Calculated properties

crystal; space group; theory; result
Li2CuAsO4; Pmn2_1; r2SCAN + spin-orbit coupling; "valence-band spin-splitting energy 0.00 meV; conduction band spin-splitting energy 0.00 meV"
BaTaAsO6; P312; r2SCAN + spin-orbit coupling; "valence-band spin-splitting energy 21 meV; linear spin-splitting coefficient for holes 0.18 eV Å; conduction band spin-splitting energy 0.00 meV; spin-splitting coefficient αCB 0.06 eV Å"